{"compound": "gas-phase abstraction reaction of Hf(CH₃O)₄ with OH to give Hf(CH₃O)₃(HCHO) and H₂O", "method": "ωB97X-D3(BJ)", "first product's Hirshfeld charge on hafnium [e]": 0.89, "r_O–H (new bond in product 2) [Å]": 0.96, "Mayer bond order (MBO) of the newly formed O–H bond in the second product": 1.00, "q_Hirshfeld(O) in product 2 [e]": -0.33}